With PBE+D3(BJ), we obtain for trigonal TiSnSe$_{4}$ (space group P-3m1) a lattice constant a of 3.680 Å and a lattice parameter c of 11.82 Å.

With PBEsol, we obtain for a neutral Pt-on-Si antisite (next to 4 Hf, 3 Pt and 3 Si) in HfPtSi2 (space group Pmn21) (32-atom cell) a density of electronic states g(E) within roughly 0.4 eV on either side of the Fermi level of 0.363 states/eV per atom.

With AM05, we obtain for rhombohedral Sb$_{3}$As (space group R3m) (remark: doubtful: the cell and its end members may not have kept one structure) a mixing energy relative to Sb and As in the R-3m structure of 5.721 meV per atom.

Calculations on CuPt-ordered GaP$_{0.5}$As$_{0.5}$(11-20) surface (space group R3m) (4.0 Å thick film) with PBE yield a theoretical E$_{g}$ (direct) of 0.807 eV. As measured, GaP0.5As0.5 (alloy, F-43m) has a smallest direct gap of 2.04 eV (polycrystal, 1e+17 carriers per cm³, 300 K, electroreflectance).